{"formula": "one bromine atom incorporated in delta-phase Ni2Si at the silicon lattice site 3.1 Å below the (100) surface terminated by nickel", "case": "indices refer to a cell with b < a < c", "xc": "RPBE on rescaled rev-vdW-DF2 geometries", "remark": "the same calculation in rev-vdW-DF2 missed its lab check on pure metals; the clean slab may be magnetic", "incorporation energy of Br in place of Si (Br supplied by gaseous HBr minus ½ H2, displaced atom going to crystalline Si) [eV]": 4.65}
{"formula": "bare W(110)", "case": "MoF6 adsorbed on a full inhibitor layer of acetic acid (bound by AcOH → C2H3O2* + ½ H2; 7.4 per nm²), less one molecule per cell,, 1.48 nm² cell", "xc": "rev-vdW-DF2//r²SCAN+rVV10", "remark": "not checked against measurements; the adsorbed precursor is ionized, so this holds only at about one per cell", "energy of molecular adsorption, with negative values meaning bound [eV]": -1.58}
{"formula": "surface reaction CH2OH_ads → CHOH_ads + H_ads on single-crystal Mo(110)", "xc": "rev-vdW-DF2", "remark": "this method missed its lab check", "transition-state energy relative to the adsorbed reactant [eV]": 0.62}
{"formula": "V_O in a-Ga-Zn-O (Ga:Zn = 1:2)", "case": "structure 5, 156 atoms per cell", "xc": "r2SCAN meta-GGA", "remark": "a learned potential made the glass; not checked against measurements", "percolation threshold energy for long-range hopping above the most stable site, charge state +2 [eV]": 1.47}
{"formula": "Mg and Hf co-doped wurtzite AlN (16.7% and 16.7% of cation sites, respectively)", "case": "(0001) film, biaxial strain ε = -2%, one quasi-random cation arrangement in an Al32Mg8Hf8N48 cell", "xc": "r²SCAN+rVV10", "mass per unit volume [g/cc]": 4.891, "effective polar phonon wavenumber perpendicular to c [cm⁻¹]": 628, "effective polar phonon frequency for E ∥ c [cm⁻¹]": 540}
{"formula": "gaseous Co(CH2CHCH2)(CO)3", "xc": "ωB97X-D3(BJ)", "permanent dipole moment [D]": 1.75}
{"formula": "H2O on clean RuO2(110)", "case": "molecular adsorbate, areal density 0.85 nm⁻²", "xc": "vdW-DF2", "min. d(O–Ru), adsorbate O to surface Ru [angstrom]": 2.25}
{"formula": "the gas-phase dissociative electron attachment e⁻ + SnH2F2 → SnHF2 + H⁻", "xc": "B2GP-PLYP-D3(BJ)//ωB97X-D3(BJ)", "remark": "not checked against measurements", "reaction threshold energy from thermochemistry at 0 K [eV]": 2.50}
{"formula": "adsorbate-free Al(111)", "case": "reaction MoOCl4 → MoOCl3* + Cl* (dissociative adsorption), A = 1.10 nm² per surface cell", "xc": "r²SCAN+rVV10", "remark": "a structure isn't fully relaxed", "TS bond length of the Mo–Cl bond that is cleaved [angstrom]": 2.90, "lower bound on the imaginary frequency of the transition state [cm⁻¹]": 67}
{"formula": "alpha-quartz SiO2", "case": "Pt on the Si site, charge +1, spin 1/2, about C2 symmetry, nucleus: Si with 4 O at 1.59 to 1.68 Å, 3.13 Å from the atom with the most spin, mean of 2 alike", "xc": "r²SCAN on HSE06 geometries", "remark": "the ground state is unsure", "N↑ − N↓ in the atom's Voronoi cell [electrons]": 0.001}
{"formula": "the aqueous cleavage of the Si-Ge bond of SiF3-GeH3 (a cluster model of SiGe) by OH⁻", "case": "3 further explicit waters, etchant at 1 mol/L, associative path", "xc": "r²SCAN-D4/SMD//B3LYP-D4", "remark": "this method missed its lab check; the change with temperature is unreliable; ωB97M-V's barriers for Ge and SiGe are far above those from measured etch rates", "base-10 logarithm of the per-bond Eyring rate in s⁻¹ at 80 °C and an etchant concentration of 1 mol L⁻¹": 5.7}
{"formula": "AlSb", "sg": "F-43m, #216", "case": "B on the Al site, uncharged", "xc": "PBEsol (partly with r²SCAN force constants) + T-matrix and Boltzmann transport", "remark": "the same calculation in r2SCAN missed its lab check", "k_L (300 K, defect conc. 1e17 cm⁻³) [W/m-K]": 40.7, "300 K lattice thermal conductivity at a defect density of 1E18 cm-3 [W/m-K]": 40.5, "lattice heat conductivity for 1 × 10¹⁹ defects per cubic centimeter at room temperature [W/m-K]": 38.1, "phononic thermal conductivity at room temperature with 1 × 10²⁰ defects per cubic centimeter [W/m-K]": 27.7, "lattice thermal conductivity (LTC) with 1 × 10^21 defects/cm^3 at room temperature [W/m-K]": 13.2}